Simulation summary

rhombohedral Al2 Fe15 Nd2 (R-3m) by r²SCAN => Vzz at the Al nucleus 0.66 ×10²¹ V/m², quadrupole asymmetry parameter for aluminum 0.00, Al quadrupolar coupling constant CQ (absolute value) 2.34 MHz, highest nuclear quadrupole resonance frequency of aluminum 0.702 MHz
orthorhombic Ag8 Sr3 (Immm) by r²SCAN => shortest Ag–Ag bond length 2.72 Å, dNN(Sr–Ag) 3.36 Å